Simulation summary

| crystal | space group | functional | result |
|---|---|---|---|
| Sc3Ga4Al2 | C2/m | r²SCAN | bare Drude plasma energy 3.53 eV; smallest principal Drude plasma energy ħω_p 3.29 eV; first (lowest) plasmon energy 15.02 eV; solar energy absorption of an opaque layer 43 %; visible light transmittance of a 10 nm film 22 %; width of the hyperbolic region 0.00 eV |
| MnPt2Cu | P4/mmm | r²SCAN | rigidity modulus 81.0 GPa; elastic modulus (E) 214 GPa; Poisson's ratio ν 0.32; calculated density 15 g/cc; bulk modulus (K) 195 GPa; A^U 0.65 |